Computed values

At the PET-OMAD-S (machine-learned potential) level, Cd4SSe2Te in I-42m (remark: without LO-TO splitting) shows a top optical phonon of 262 cm⁻¹.
At the r2SCAN level, a Cd5S2Te3(100) slab in Imm2 (8.8 Å slab) shows an electron affinity of 3.9 eV.
According to HSE06, As at the Se position (As_Se) (site 5 of 6) in Cd3Hg2ZnSe6 in Pm (1 out of 12) (remark: doubtful: the run may have ended in a false, metastable or unconverged electronic or spin state) has a theoretical widest gap near the Fermi level of 0.654 eV, a theoretical gap between filled and empty levels of 0.000 eV, a net spin moment of the cell of 0.000 μB and a largest spin moment on one atom of 0.000 μB.
According to LDA, Cd at the In position (Cd_In) (6-fold site) in InSe (indium monoselenide) in Pmmn (1 out of 12) has a density of states within about 0.4 eV of the Fermi level of 0.152 states/eV per atom.
According to TASK, an atomically thin sheet of Hf2ZrSe4Te2 in Cm (number of layers: 1) has an electron affinity of 4.5 eV.
According to PBEsol, neutral interstitial Cu (Cu_i) in RuPt2CuAl2 in P-4m2 (24-atom supercell, referenced to the pure elements) (remark: doubtful: a reported test of magnetic order or of stability may not show what is said of it) has a defect formation energy of -1.2 eV.
At the HSE12s level, Sc substituting for Y (6-fold site) in Y7RuI12 in R-3 (1 in 14) shows a net spin moment of the cell of 2.001 μB and a largest spin moment on one atom of 0.773 μB.
At the PBEsol level, CaPb2Te3 in Immm (remark: without LO-TO splitting) shows a top optical phonon of 165 cm⁻¹.
At the rev-vdW-DF2 level, a Ca4Mg(110) slab in I4/m (13.6 Å slab) shows a density of states within about 0.2 eV of the Fermi level of 1.440 states/eV per atom.
At the PBEsol level, a NaCl-type cerium monoxide(001) slab (14.8 Å slab) shows a density of states within about 0.2 eV of the Fermi level of 2.090 states/eV per atom.
At the r2SCAN level, Lu substituting for Ti in Sn2TiO4 in P42/mbc (1 in 4) shows a lattice constant a of 8.528 Å, a lattice constant c of 6.092 Å, a mean distance from the doped site to its 6 nearest neighbours of 2.185 Å and a change in volume per atom of 2.712 %.
According to r2SCAN, Pt2Pd5Al in Pbam has a lattice constant a of 5.487 Å, a lattice constant b of 10.97 Å and a lattice constant c of 3.927 Å.